DFT results

HSE06 hybrid DFT predicts that hexagonal diamond Si (space group P6_3/mmc) has a calculated smallest direct gap of 1.743 eV, a median energy of the optical transitions of 4.765 eV and an energy relative to the P43212 structure of -173.0 meV/atom. Experiment gives Si (Fd-3m) a smallest direct gap of 3.5 eV (approximate value). r2SCAN meta-GGA gives trigonal MgCd3Zn2S6 (space group P3m1) (-3% biaxial strain in the (11-20) plane, other dimensions held) (remark: doubtful: two programs disagree under PBEsol) an energy relative to the unstrained cell of 21.46 meV/atom. SG4 gives HgInN3O6 (space group R3) a hole mass (harmonic mean over directions) of 1.401 m_e. r2SCAN meta-GGA predicts that tetragonal NpCo2Si2 (space group I4/mmm) (remark: not the ground state) has a density of states within about 0.2 eV of the Fermi level of 0.753 states/eV per atom, a spin polarisation near the Fermi level of 41.48 % and a largest spin moment on one atom of 3.321 μB. HSE06 hybrid DFT predicts that trigonal GeSc4Se7 (space group P-3m1) (+2.25% uniaxial strain along [11-20], other dimensions held) has a calculated smallest direct gap of 1.868 eV. r2SCAN meta-GGA gives trigonal Mg3Cd3Se5Te (space group P3m1) a mean electron effective mass of 0.16 m_e. r2SCAN meta-GGA predicts that trigonal Co7MnNi2 (space group P3m1) has a density of states within about 0.2 eV of the Fermi level of 0.684 states/eV per atom, a spin polarisation near the Fermi level of -60.53 % and a largest spin moment on one atom of 3.437 μB. DFT (PBEsol) gives orthorhombic Sc2Cu4SiGeC2 (space group Amm2) a calculated band gap of 0.0 eV. PBEsol+SOC predicts that α-ThSi2-type LaSi2 has a density of states within about 0.2 eV of the Fermi level of 0.486 states/eV per atom. DFT (PBEsol) gives tetragonal Cr2Ir3Cu (space group P4/mmm) a formation energy of -0.1 eV/atom. r2SCAN meta-GGA gives trigonal VW3S7Te (space group P3m1) (remark: doubtful: it includes the strain energy of another functional's geometry) a formation energy of -0.8 eV/atom. r2SCAN meta-GGA gives ilmenite NiTiO3 (space group R-3) a mean electron effective mass of 2.25 m_e. DFT-LDA predicts that BeSe (space group P63/mmc) (at 4 GPa) has a volume of 14 Å³/atom. HSE06 hybrid DFT gives orthorhombic V3SiO (space group Cmcm) a formation energy of -1.1 eV/atom. DFT-LDA gives tetragonal AgCu2AsSe4 (space group I-42m) (on the lattice of AgCu2SbSe4) a density of states within about 0.2 eV of the Fermi level of 0.324 states/eV per atom. DFT-LDA predicts that orthorhombic CTe2 (space group Pbcn) (at 0.5 GPa) has a hole mass (harmonic mean over directions) of 0.340 m_e.